DFT results

Calculations on an O vacancy with added NH near the interface of amorphous HfO2 on amorphous InGaZn4O7 (0.6 Å into the amorphous InGaZn4O7 from interface 1) with HISS (remark: one site in one model; a metastable level in HSE06; the passivant doesn't stay bonded at the defect; includes a wider rearrangement of the stack; an unsure charge correction; its depth differs with its charge; the same calculation in HSE06 missed its lab check) yield a +6/+5 CTL referenced to the VBM of amorphous InGaZn4O7 of 2.33 eV.